First-principles data

With DFT-PBEsol, we obtain for the (010) facet of Fe2Nb2O7 (C2/m, No. 12) (4.0 Å thick film) a magnetic moment of 0.73 μB per atom.